DFT results

## GeSb2S4 [I-4m2], on the lattice of GeSb2Se4
AM05 results
calculated bandgap energy: 0.0 eV

## Ir₂TlPb₂ [P3̄m1, No. 164]
TPSS results
density of states at the Fermi level: 0.317 states/eV per atom

## VHfTaSe6 [P3m1], +3% biaxial strain in the (0001) plane
PBE+D3(BJ) results
net magnetization: 0.1 μB per atom

## SiGe₂C [P4̄m2, No. 115], +0.5% uniaxial strain parallel to [100]
DFT (PBEsol) results
cell parameter along the c axis: 5.152 Å
crystal density: 4.678 g cm⁻³
mean NN distance: 2.147 Å
distance from germanium to the closest atom in its first coordination shell: 2.085 Å
longest Ge bond length in the first coordination shell: 2.331 Å
average transverse strain: -0.123 %

## CuAl3 [C2/m]
optB88-vdW results
average volume per atom: 15 Å³ per atom

## ZrSiO₄ [Cmmm, No. 65]
revPBE results
calculated minimum direct band gap: 1.525 eV

## SiSn [Pmma], -2.4% biaxial strain in the (100) plane
PET-MAD-S 1.6 (machine-learned potential) results
remark: without LO-TO splitting
highest-frequency Γ mode without LO–TO splitting: 425 1/cm

## InGa₂As₃ [P3m1, No. 156]
PBE0 results
calculated bandgap energy: 1.3 eV

## LaYAl₂O₆ [I4̄2m, No. 121], -3% uniaxial strain parallel to [001]
DFT (PBEsol) results
CBM effective mass: 0.62 m0

## In3GaSe4 [P3m1], +2% biaxial strain in the (10-10) plane
MACE-MPA-0+D3(BJ) (machine-learned potential) results
ΔE vs. the undeformed cell: 3.673 meV/atom
mean in-plane stress (negative in compression): 0.968 GPa

## Ta₃VC₂ [P6₃/mmc, No. 194]
DFT (PBEsol) results
formation energy from the elements: -0.4 eV/atom

## Li3AuCr2O6 [C2/m]
DFT (r2SCAN) results
maximum atom-resolved spin moment: 2.810 Bohr magnetons

## WTa [P2₁/m, No. 11]
BLYP results
average volume per atom: 18 Å³ per atom

## Ti5Al2C3 [R-3m], -1.5% biaxial strain in the (0001) plane
DFT (r2SCAN) results
average DOS within approximately ±0.2 eV of the Fermi level: 0.300 states/eV per atom
ΔE vs. the undeformed cell: 7.848 meV/atom
mean in-plane stress (negative in compression): -6.328 GPa

## MnCoSb₄ [P2/m, No. 10], +1% uniaxial strain parallel to [100]
DFT (PBEsol) results
average volume per atom: 20 Å³ per atom

## NaLiTaNbO₆ [R3, No. 146]
DFT (PBEsol) results
CBM effective mass: 1.08 m0

## CuAu-type NaBi, under 1.5 GPa pressure
DFT (PBE) results
softest optical mode frequency at q = 0 (negative if unstable): 116.1 1/cm

## Hf3Ti2MoN6 [Pm]
PET-OMat-S (machine-learned potential) results
average volume per atom: 11 Å³ per atom

## HfSn₃Se₈ [Pm3̄m, No. 221]
DFT (PBEsol) results
average DOS within approximately ±0.4 eV of the Fermi level: 0.732 states/eV per atom

## NdC₃O₆H₃ [R3m, No. 160]
DFT (PBEsol) results
remark: doubtful
average DOS within approximately ±0.4 eV of the Fermi level: 0.653 states/eV per atom

## AlInN₂ [P4̄m2, No. 115]
DFT (PBE) results
remark: without LO-TO splitting
highest-frequency Γ mode without LO–TO splitting: 613 1/cm

## RbCa₄AsO₃ [P6̄m2, No. 187], -1.6% uniaxial strain parallel to [0001]
DFT (PBE) results
remark: without LO-TO splitting
highest-frequency Γ mode without LO–TO splitting: 475 1/cm

## CoNiAl₂ [P2/m, No. 10]
PET-OMat-S (machine-learned potential) results
average volume per atom: 12 Å³ per atom

## K4CuAgP2 [C2/m], +1% biaxial strain in the (100) plane
DFT (PBEsol) results
a-axis length: 7.437 Å
lattice constant b: 9.854 Å
cell parameter along the c axis: 5.823 Å
crystal density: 3.034 g cm⁻³
mean NN distance: 2.809 Å
distance from potassium to the closest atom in its first coordination shell: 3.338 Å